Simulation summary

VMo4 [Fmmm], -4.5% uniaxial strain along [100] by PBE => density of states N(E) averaged over approximately EF ± 0.2 eV 0.603 states/eV per atom, total energy per atom referenced to zero strain 39.85 meV atom⁻¹, uniaxial stress (+ tensile, − compressive) -18.12 GPa
CrNbS4, 2D sheet by optB86b-vdW (remark: not the ground state) => density of states N(E) averaged over approximately EF ± 0.2 eV 0.519 states/eV per atom, spin polarisation near the Fermi level 36.57 %, largest atomic spin magnetic moment 2.541 μ_B